DFT results

Formula  Symmetry  System  Method  Band gap of the bands used, in HSE06 with spin-orbit coupling [eV]
Bi3In3Ni7PbThZr6  R3, no. 146  temperature: 900, bands: hse06, carriers: electrons, doping: 19  r2SCAN's bands fitted to HSE06's (with spin-orbit coupling)  0.47